{"compound": "amorphous InGaZnO4 (cooled at 270 K/ps)", "system": "O atom (bonded to 1 In, 2 Ga and 1 Zn; 2.90 Å from the defect) at interstitial H (charge +1; as a hydroxyl; nearest metals Ga at 2.4 Å, Zn at 2.6 Å, Ga at 2.6 Å, In at 2.7 Å and In at 2.7 Å)", "method": "LAK on r2SCAN geometries", "remark": "such values missed their lab check; a learned potential made the glass", "electric quadrupole coupling constant C_Q of the O-17 nucleus [MHz]": -2.83}